According to HSE06, CuInSn6 [R-3] (-1.2% [1-100] uniaxial strain) has a calculated bandgap energy of 0.00 eV.
According to HSE06, Sr3Ru2O7 [I4/mmm] has a calculated bandgap energy of 0.00 eV.
According to HSE06, Y2ZnSi [P4/mmm] (constrained to the La2ZnSi lattice) has a calculated bandgap energy of 0.00 eV.
According to HISS, Fe2Pd3Ni3 [Pmmm] (-3% biaxial strain in the (001) plane) has a calculated bandgap energy of 0.00 eV.
At the GAM level, Cu3ScAl2Se6 [C2] shows a calculated bandgap energy of 1.47 eV.
At the MS-PBEl level, ordered Pb2SnS1.5Se1.5 [Cm] shows a calculated bandgap energy of 0.34 eV.
According to GAM, CuAgC8P6 [Cm] (remark: doubtful: so small a gap may close between the k-points) has a calculated bandgap energy of 0.04 eV.
According to r2SCAN, CaS2 [C2/c] has a calculated bandgap energy of 1.60 eV.
According to HSE06+D3, Mg2Sc2S3Te2 [P-3m1] (constrained to the Mg2Al2S3Te2 lattice) has a calculated bandgap energy of 2.07 eV.
According to HSE06, CdWSe4 [P2/c] (constrained to the MgWSe4 lattice) has a calculated bandgap energy of 0.00 eV.
At the r2SCAN level, HfRuGe [P-6m2] (on the lattice of NbRuGe) shows a calculated bandgap energy of 0.00 eV.
According to LDA+U, YGeSi [Cmcm] has a calculated bandgap energy of 0.00 eV.
According to PBEsol, BaMg2Au2 [I4/mmm] (+0.75% [001] uniaxial strain) has a calculated bandgap energy of 0.00 eV.
At the MS-PBEl level, Co2PtSiGe [Amm2] (under an applied pressure of 6 GPa) shows a calculated bandgap energy of 0.00 eV.
At the DD-RSH-CAM level, MoH3F3 [R3m] shows a calculated bandgap energy of 5.68 eV.
At the rMS-RPBEl level, Mo3Pt3Co2 [Pmm2] shows a calculated bandgap energy of 0.00 eV.
At the HSE06 level, ordered Ag2GeS2Te0.5Se0.5 [Cm] ((001) biaxial strain, ε = +2%) shows a calculated bandgap energy of 1.42 eV.
According to MVS, Cr2Fe [P-3m1] has a calculated bandgap energy of 0.00 eV.
At the DD-RSH-CAM level, Fr2NiH4 [I4/mmm] (under an applied pressure of 4.5 GPa) shows a calculated bandgap energy of 4.30 eV.
According to HSE06, BaSrY2O5 [P-1] (ordered, space group P-1, 100% unlike pairs) has a calculated bandgap energy of 4.61 eV.
At the DD-r2SCANH level, BaBiAsO6 [P312] shows a calculated bandgap energy of 4.04 eV.
According to HSEsol, CrHfF6 [I4/mmm] (AFM, alternating (110) planes) has a calculated bandgap energy of 3.71 eV.
At the TM level, SnPSe [Pnna] ((001) biaxial strain, ε = -3%) shows a calculated bandgap energy of 1.61 eV.
According to MS2, Sc4C3 [I-43d] ((001) biaxial strain, ε = +1%) has a calculated bandgap energy of 0.59 eV.